Compound & Space group & System & Method & Remark & Result \\
\hline
V_O containing one H in a-SnO$_{2}$ & - & Fermi level at the conduction band minimum, against ½O2 and ½H2 & HISS & a learned potential made the glass; not checked against measurements & standard deviation over sites of the formation energy (charge +1) 0.44 eV \\
hydroxylated α-Al$_{2}$O$_{3}$ (0001) with a bridging OH density of 15.3 nm⁻² & - & reaction O-GaMe2* + H2O → O-GaMe(OH)* + CH4 (co-reactant's ligand exchange; following O-H* + GaMe3 → O-GaMe2* + CH4; the grafted Ga is bonded to one O and one OH of the surface), 1.37 nm² cell & HSE06-D3(BJ)//r2SCAN+rVV10 & not checked against measurements; includes a rearrangement of the surface & adsorption energy before reaction (negative if bound) -0.66 eV \\
amorphous In-Ga-Zn oxide (In:Ga:Zn = 2:1:2) & - & Zn atom (bonded to 5 O; 3.29 Å from the defect) at an O vacancy holding two H (charge +2; as one H on metal and a hydroxyl; the missing O was bonded to 3 In and 1 Zn; nearest metals Zn at 1.9 Å, In at 2.1 Å, In at 2.2 Å, Ga at 3.7 Å and In at 3.8 Å) & HSE06 on r2SCAN geometries & such values missed their lab check; a learned potential made the glass & quadrupole coupling C_Q of ⁶⁷Zn 12.2 MHz \\
Ge (germanium) & - & $\mathrm{N_{Ge}}$-$\mathrm{Sb_{Ge}}$ complex, in its lowest form at each charge & DD-r2SCAN & - & relaxation volume (charge 0) -10.3 Å³; slope of the formation energy with tensile biaxial strain in the (001) plane (charge 0) 62 meV/%; slope of the formation energy with tensile strain under uniaxial stress along [110] (charge 0, minimum over orientations) -35 meV/%; slope of the formation energy with tensile strain under uniaxial stress along [110] (charge 0, maximum over orientations) 96 meV/% \\
tetragonal WSi$_{2}$ (tungsten disilicide) & I4/mmm & $\mathrm{Cd_{i}}$ & optB86b-vdW on r2SCAN geometries & not checked against measurements; may not be converged with the cell's size; a lower, disordered structure isn't counted; it pushes an atom of Si off its site & solution energy (against bulk Cd) 7.81 eV \\
6-layer WS$_{2}$ in AbA BcB CaC BcB CaC BcB stacking & - & sites lettered from the bottom, anions in capitals & DFT (LDA) & not checked against measurements & spacing between the facing atomic planes of layers 1 and 2 (from the bottom) 2.934 Å; spacing between the facing atomic planes of layers 2 and 3 (from the bottom) 2.940 Å; spacing between the facing atomic planes of layers 3 and 4 (from the bottom) 2.944 Å; spacing between the facing atomic planes of layers 4 and 5 (from the bottom) 2.942 Å; spacing between the facing atomic planes of layers 5 and 6 (from the bottom) 2.934 Å \\
amorphous InGaZnO4 with 6.9 OH per nm² & - & O atom (in C3H7AlO; bonded to C and Al, and to Ga of the surface) of the adsorbed product of the step O-H* + O-AlMe(OiPr)* → (O)2Al(OiPr)* + CH4 (earlier: AlMe2(OiPr) monomer binds at O-H and loses Me as CH4), coverage 0.86 per nm² & r2SCAN ΔSCF on r2SCAN+rVV10 geometries & not checked against measurements; one small patch, and a learned potential made the glass; the surface is metastable, as it has a lower form; the product may have lower forms & core-level O 1s binding-energy shift (relative to O bonded to C and Al in gaseous AlMe2(OiPr)) 0.16 eV; initial-state part of the O 1s shift (relative to O bonded to C and Al in gaseous AlMe2(OiPr)) 1.36 eV; final-state (screening) part of the O 1s shift (relative to O bonded to C and Al in gaseous AlMe2(OiPr)) -1.20 eV \\
non-crystalline In–Ga–Zn oxide with [In]:[Ga]:[Zn] = 3:1:1 & - & metal with the most spin at an O vacancy holding one H (charge 0; with one electron trapped on metals) & DFT-r2SCAN & not checked against measurements; a learned potential made the glass; this method's Ga and In couplings were 30 to 70% too small in two measured radicals; the isotropic part lacks core polarization; such forms are almost never the stable ones; most sites may ionize in a larger cell; some sites have a separate and much higher structure than the next lower charge's & isotropic ¹¹⁵In hyperfine coupling (mean over 8 sites where that is In) 3577 MHz; isotropic ¹¹⁵In hyperfine coupling (lowest of 8 sites where that is In) 2263 MHz; isotropic ¹¹⁵In hyperfine coupling (highest of 8 sites where that is In) 4535 MHz; scatter (1σ) of the isotropic ¹¹⁵In hyperfine coupling (over 8 sites where that is In) 1015 MHz \\
H_i in a-In-Sn-O (In:Sn = 9:1) & - & 153-atom sample no. 1, Fermi level at the conduction band minimum, against ½H2 & DFT-r2SCAN & a learned potential made the glass; not checked against measurements; includes a lasting rearrangement of the glass & formation energy at the most stable site (charge -1, as a hydroxyl beside two trapped electrons) 0.86 eV \\
hydroxylated wurtzite ZnO(10$\bar{1}$0) with 3.0 terminal OH, 3.0 bridging OH and 3.0 H$_{2}$O per nm² & - & reaction O-H* + GaMe3 → O-GaMe2* + CH4 (first ligand exchange), 1.34 nm² cell & transition-state theory on HSE06-D3(BJ)//r2SCAN+rVV10 & r2SCAN+rVV10 missed its lab check on barriers & log10 of the rate constant of crossing the barrier in s⁻¹ (from the adsorbed state, 300 °C) 7.1; log10 of the rate constant of crossing the barrier in s⁻¹ (from the adsorbed state, 400 °C) 8.0 \\
clean m-HfO$_{2}$($\bar{1}$11) & - & C atom (in C4H13N2Si; bonded to 3 H and N; one of 4 alike) of the adsorbed product of the step SiH(NMe2)3 → SiH(NMe2)2* + NMe2*, coverage 0.76 per nm² & HSE06 ΔSCF on r2SCAN+rVV10 geometries & its lab check passed, but had no case like this; the product may have lower forms & core-level C 1s binding energy (from the vacuum level of the adsorbate-free surface, calibrated to one measured line) 291.56 eV \\
O diffusion along the coincidence interface of Rh(111) with N-terminated wurtzite AlN(000-1) & - & matched at 4:3 surface cells, rotated by 30°, AlN strained by -0.1% and -0.1% & RPBE & the same calculation in r2SCAN missed its lab check; an idealized interface; metastable, as the host can rebuild around the defect & activation energy including any defect formation (along [-101]) 1.78 eV; activation energy including any defect formation (along [1-21]) 1.78 eV; activation energy in the easiest direction minus the bulk's 0.45 eV; activation energy in the easiest direction minus the bulk's, plus the segregation energy -0.93 eV \\
HfSiO4 & I41/amd & B on Si's site next to a vacancy of O, charge +2, spin 1/2, about Cs symmetry, nucleus: Hf with 8 O at 2.10 to 2.26 Å, 4.15 Å from the atom with the most spin, mean of 2 alike & DD-PBE0 on HSE06 geometries & - & net spin on the atom (in its Voronoi cell) -0.001 electrons \\
Pt at the Σ13 (510) symmetric tilt grain boundary about [001] in bcc Mo & - & one solute atom per 0.76 nm² & DFT-r2SCAN & this method missed its lab check & segregation energy from a substitutional site in bulk Mo (negative if bound) (most stable site) -1.01 eV \\
cubic CuBe & Pm$\bar{3}$m & cleavage fracture on (110) planes, cut between atomic planes 1.89 Å apart, with Cu and Be outermost on both sides & RPBE on rescaled r2SCAN geometries & not checked against measurements & relaxed work of separation (both faces together, in the 1×1 cell) 3.17 J/m²; rigid work of separation (both faces together, unrelaxed) 3.18 J/m²; peak traction (in rigid separation, estimated at r2SCAN's peak opening) 23.9 GPa \\
gas-phase proton-transfer reaction SiH$_{2}$I$_{2}$ + PH$_{3}$ → PH$_{2}$SiH$_{2}$I + HI & - & - & transition-state theory with Eckart tunneling on PBE0-D3(BJ)//ωB97X-D3(BJ) & the same calculation in ωB97M-V missed its lab check on rates & log10 of the rate constant in cm³ molecule⁻¹ s⁻¹ (100 °C, high-pressure limit) -25.0; log10 of the rate constant in cm³ molecule⁻¹ s⁻¹ (200 °C, high-pressure limit) -22.5; log10 of the rate constant in cm³ molecule⁻¹ s⁻¹ (300 °C, high-pressure limit) -20.8; log10 of the rate constant in cm³ molecule⁻¹ s⁻¹ (400 °C, high-pressure limit) -19.6 \\
reaction Mo(CO)6* → Mo(CO)5* + CO* on Si-terminated tetragonal MoSi2(112) precovered with 19.4 Mo per nm² & - & in-plane cell area 1.65 nm² & harmonic transition-state theory on optB88-vdW//rev-vdW-DF2 & the same calculation in rev-vdW-DF2 missed its lab check on clean surfaces' barriers; an adsorbed state may be short-lived; only an estimate, as no saddle converged; may be too fast, as any rise to the separated fragments isn't counted & log10 of the forward rate constant in s⁻¹ (200 °C) 12.4; log10 of the forward rate constant in s⁻¹ (300 °C) 12.4; log10 of the forward rate constant in s⁻¹ (400 °C) 12.4 \\
In-Zn-O in the amorphous phase (In:Zn at. ratio 1:2) & - & O atom (bonded to 2 In and 2 Zn; 2.81 Å from the defect) at an O vacancy holding one H (charge +1; as H on metal; the missing O was bonded to 2 In and 2 Zn; nearest metals Zn at 1.9 Å, In at 2.0 Å, Zn at 2.3 Å, In at 2.4 Å and Zn at 3.3 Å) & LAK on r2SCAN geometries & such values missed their lab check; a learned potential made the glass; the sign means little, as η is near 1 & quadrupole coupling C_Q of ¹⁷O -2.05 MHz \\
hexagonal Co (cobalt) & P6$_{3}$/mmc & step running along [1$\bar{2}$10] that results from misorientation towards (10$\bar{1}$0) on the (10$\bar{1}$1) surface, unreconstructed, terrace ending in a close pair of planes, one layer high, from the vicinal (30-32) surface with terraces 12.5 Å wide, second lowest-energy edge termination in PBEsol, whose least coordinated atom is Co with 6 neighbours, for the Co atom with 6 neighbours within 2.92 Å & DFT-PBEsol & - & outward displacement from the bulk site (normal to the vicinal surface) -0.12 Å; mean change in its bond lengths from the bulk -2.7 %; centre of its occupied d states (relative to the Fermi level) -2.02 eV; atomic magnetic moment 1.87 μB \\
hydroxylated m-ZrO$_{2}$(001) at a bridging OH coverage of 7.5 nm⁻² & - & O atom (in C9H21O3Ti; bonded to C and Ti; one of 2 alike) of the adsorbed product of the step O-H* + Ti(OiPr)4 → O-Ti(OiPr)3* + iPrOH, coverage 0.93 per nm² & r2SCAN+rVV10 & the product may have lower forms & bond length O-C 1.41 Å; bond length O-Ti 1.83 Å; height above the adsorbate-free surface's top heavy atom 1.7 Å \\
In-Ga-O in the amorphous phase (In:Ga at. ratio 1:5) & - & O atom (bonded to 3 Ga; 1.87 Å from the defect) at an O vacancy with one H 3.2 Å away (charge -1; as H on metal; the missing O was bonded to 3 Ga; the metals nearest to the vacant site are Ga at 1.6 Å, In at 1.8 Å, Ga at 2.1 Å, Ga at 3.1 Å and Ga at 3.4 Å) & DFT-r2SCAN & not checked against measurements; a learned potential made the glass; metals trap two of the electrons, and in HSE06 such forms are almost never as stable as charge +1; without the cell's charged background, about 0.2 eV higher per unit of positive charge; with the core hole its sign may differ & initial-state O 1s binding-energy shift (relative to its element's mean in the defect-free film) -0.02 eV; initial-state O 1s binding-energy shift (relative to the same atom without the defect) 0.20 eV \\
alpha-gallium oxide & - & $\mathrm{Ar_{i}}$ & G0W0@r2SCAN + r2SCAN relaxation energies & the carriers may be the host's own; a lower state may be missing; an unsure finite-size correction; the host's gap may be too narrow; the carriers probably lie mostly on the host's atoms; not converged with the cell's size; not checked against measurements & transition level above valence band (+3/+2) 0.95 eV \\
non-crystalline In–Ga–Zn oxide with [In]:[Ga]:[Zn] = 2:3:1 & - & Ga atom (bonded to 5 O; to 4 O without the defect; 2.74 Å from the defect) at an O vacancy with one H 6.0 Å away (charge -1; as H on metal; the missing O was bonded to 1 In and 2 Ga; the metals nearest to the vacant site are In at 2.0 Å, Zn at 2.3 Å, Ga at 2.5 Å, Ga at 3.0 Å and In at 3.1 Å) & HSE06 on r2SCAN geometries & such values missed their lab check; a learned potential made the glass; it may ionize in a larger cell; metals trap two of the electrons, and in HSE06 such forms are almost never as stable as charge +1 & quadrupole coupling C_Q of ⁷¹Ga 7.6 MHz \\
isolated slab of 5 cation layers cleaved from bulk Fm-3m fluorite CeO$_{2}$ parallel to (111) & - & with 5 HF taken up on each face per 51 Å² cell & r2SCAN+rVV10 & not checked against measurements & surface energy (mean of both faces, relative to the crystal and free HF at 0 K) -0.97 J/m2; energy relative to the bulk cubic (fluorite, Fm-3m) phase and free HF at 0 K -310.0 meV per cation; energy change from the bare film (per HF taken up, negative if favorable) -1.292 eV \\